Computed values

Task: estimate the DFT (LDA) result for Hf0.5Zr0.5O2, polar orthorhombic phase (Pca21) ((111) film at +1% biaxial strain, one quasi-random Hf16Zr16O64 cell, single domain, axis 1 the long one and 3 along the polarization as counted from fluorite) (remark: not checked against measurements).
Answer: C44 89 GPa, C55 91 GPa and C66 131 GPa

Task: estimate the DFT (LDA) result for polar orthorhombic (Pca21) ZrO2 with Al on 6.25% of the cation sites and compensating vacancies on 1.56% of the O sites, with the dopants filling adjacent cation planes in turn, normal to the polar phase's b axis (stress-free, Zr30Al2O63 cell, single domain, axis 1 the long one and 3 along the polarization as counted from fluorite) (remark: not checked against measurements).
Answer: C44 73 GPa, C55 69 GPa and C66 105 GPa

Q: What does DFT-PBEsol give for polar Pca2₁ ZrO2 with cation-site fractions of 3.12% Gd and 3.12% Nb (stress-free, one quasi-random Zr30GdNbO64 cell, single domain, axis 1 the long one and 3 along the polarization as counted from fluorite) (remark: not checked against measurements)?
A: The C44 is 80 GPa, the C55 is 82 GPa and the C66 is 118 GPa.

Task: estimate the DFT-PBEsol result for polar o-HfO2 with 3.12% of the cations replaced by Sr and 1.56% of the O sites left vacant as compensation ((111) film at +3% biaxial strain, one quasi-random Hf31SrO63 cell, single domain, axis 1 the long one and 3 along the polarization as counted from fluorite) (remark: not checked against measurements).
Answer: C44 69 GPa, C55 39 GPa and C66 83 GPa

Task: estimate the DFT-PBEsol result for the ferroelectric orthorhombic phase of HfO2 with 6.25% Ce on cation sites, the dopants filling neighbouring cation layers perpendicular to [010] one after another (stress-free, Hf30Ce2O64 cell, single domain, axis 1 the long one and 3 along the polarization as counted from fluorite) (remark: not checked against measurements).
Answer: C44 88 GPa, C55 88 GPa and C66 126 GPa

Task: estimate the DFT-PBEsol result for polar Pca2₁ HfO2 with cation-site fractions of 6.25% Sc and 3.12% W (stress-free, one quasi-random Hf29Sc2WO64 cell, single domain, axis 1 the long one and 3 along the polarization as counted from fluorite) (remark: not checked against measurements).
Answer: C44 89 GPa, C55 88 GPa and C66 128 GPa

Q: What does DFT-r2SCAN give for polar o-ZrO2 with 6.25% of the cations replaced by Pr and 1.56% of the O sites left vacant as compensation (stress-free, one quasi-random Zr30Pr2O63 cell, single domain, axis 1 the long one and 3 along the polarization as counted from fluorite) (remark: not checked against measurements)?
A: The C44 is 80 GPa, the C55 is 70 GPa and the C66 is 103 GPa.

Q: What does DFT (LDA) give for Pca2_1 ZrO2:Sn with 3.12% Sn on the cation sublattice and 1.56% uncompensated O vacancies on the O sublattice (stress-free, one quasi-random Zr31SnO63 cell, single domain, axis 1 the long one and 3 along the polarization as counted from fluorite) (remark: not checked against measurements)?
A: The C44 is 82 GPa, the C55 is 88 GPa and the C66 is 119 GPa.

Task: estimate the r2SCAN+rVV10 result for polar o-HfO2 with 6.25% of the cations replaced by La and 1.56% of the O sites left vacant as compensation ((001) film at +3% biaxial strain, one quasi-random Hf30La2O63 cell, single domain, axis 1 the long one and 3 along the polarization as counted from fluorite) (remark: not checked against measurements).
Answer: C44 79 GPa, C55 32 GPa and C66 79 GPa

Q: What does DFT (LDA) give for HfO2, polar orthorhombic phase (Pca21) ((101) film at +1% biaxial strain, single domain, axis 1 the long one and 3 along the polarization as counted from fluorite) (remark: not checked against measurements)?
A: The C44 is 93 GPa, the C55 is 96 GPa and the C66 is 138 GPa.

Task: estimate the DFT-HSE06 result for gadolinium- and germanium-doped Pca2_1 HfO2 with the two dopants on 12.5% and 6.25% of the cation sites respectively and 3.12% of the O sites vacant for charge compensation (stress-free, one quasi-random Hf26Gd4Ge2O62 cell, single domain, axis 1 the long one and 3 along the polarization as counted from fluorite) (remark: not checked against measurements).
Answer: C44 68 GPa, C55 60 GPa and C66 88 GPa

Task: estimate the r2SCAN+rVV10 result for polar o-Hf0.5Zr0.5O2 with 6.25% of the cations replaced by Ba and 3.12% of the O sites left vacant as compensation ((001) film at +2% biaxial strain, one quasi-random Hf15Zr15Ba2O62 cell, single domain, axis 1 the long one and 3 along the polarization as counted from fluorite) (remark: not checked against measurements).
Answer: C44 79 GPa, C55 60 GPa and C66 80 GPa